Zn2HgCdTe4 [Pmm2, No. 25], Pm ordered phase, 62% dissimilar pairs by CAM-B3LYP (remark: doubtful: it includes the strain energy of another functional's geometry) => ΔE relative to the Pm ordered structure (46% unlike pairs) 1.524 meV per atom